Computed values

With HSE06, we obtain for the S_N–Ge_Al center in aluminum nitride (charge +1, spin 1/2, about Cs symmetry, nucleus: Al with 4 N at 1.88 to 1.92 Å, 2.67 Å from the atom with the most spin, mean of 2 alike) (remark: this charge is never the stable one; the isotropic part lacks core polarization) an isotropic ²⁷Al hyperfine coupling a of -13.0 MHz and an axial ²⁷Al hyperfine coupling b (A∥ = a + 2b) of 2.98 MHz.
Calculations on the Hf_Al–Ga_Al center in theta-aluminium oxide (charge 0, spin 1/2, on the Al site with 4 O at a mean 1.77 Å and the Al site with 6 O at a mean 1.93 Å, about C1 symmetry, nucleus: Al with 6 O at 1.80 to 2.01 Å, 4.42 Å from the atom with the most spin) with r2SCAN on HSE06 geometries (remark: this charge is never the stable one; the isotropic part lacks core polarization) yield an isotropic ²⁷Al hyperfine coupling a of 34.9 MHz and an axial ²⁷Al hyperfine coupling b (A∥ = a + 2b) of 1.85 MHz.
Calculations on the H_i–Al_Zr center in ordered Hf0.5Zr0.5O2 (Pc) (polar orthorhombic phase, Hf and Zr in alternate (001) planes, charge -1, spin 1/2, about C1 symmetry, nucleus: Al with 6 O at 1.88 to 2.04 Å, part of the defect, 3.91 Å from the atom with the most spin) with r2SCAN on HSE06 geometries (remark: this charge is never the stable one; the isotropic part lacks core polarization) yield an isotropic ²⁷Al hyperfine coupling a of 0.85 MHz and an axial ²⁷Al hyperfine coupling b (A∥ = a + 2b) of 0.30 MHz.